## CaCuMg14O16 (P4/mmm)
DFT-r2SCAN results
mn* parallel to the (001) plane: 9.0 m0
effective mass of electrons along the crystallographic c axis: 3.5 m0